- a free-standing (001) film of 6 cation layers cut from polar orthorhombic (Pca21) HfO2, polar axis c, with 4 H2O taken up on each face per 26 Å² cell, faces named by its polarization as cut: PBEsol on r²SCAN+rVV10 geometries (remark: not checked against measurements; the film left that phase as it relaxed, and what it became depends on the search) slab energy in excess of the bulk crystal and free H2O at 0 K, divided by the total area of both surfaces -1.097 J/m², E − E_ref (ref.: bulk monoclinic P21/c with isolated H2O at 0 K) -239.1 meV per cation
- polar o-phase (Pca21) ZrO2 (100) film with 8 layers of metal ions and vacuum on both sides, polar axis c, in-plane lattice relaxed, with areas as cut, bare: LDA on r²SCAN+rVV10 geometries (remark: not checked against measurements; the film left that phase as it relaxed, and what it became depends on the search) surface excess energy per unit area relative to the parent crystal, averaged over both sides 1.353 J/m², relative energy ΔE referenced to monoclinic P21/c bulk 311.8 meV per cation, magnitude of the vacuum-level offset between the two faces 0.00 eV
- a free-standing (111) film of 2 cation layers cut from polar orthorhombic (Pca21) Hf0.5Zr0.5O2, polar axis c, Hf and Zr in alternate planes, in-plane lattice relaxed, with areas as cut, bare, faces named by its polarization as cut: r²SCAN+rVV10 (remark: not checked against measurements; the film left that phase as it relaxed, and what it became depends on the search) surface excess energy per unit area relative to the parent crystal, averaged over both sides 1.137 J/m², relative energy ΔE referenced to monoclinic P21/c bulk 844.0 meV per cation, vacuum level step across the film (positive-polarization side minus negative-polarization side) -0.39 eV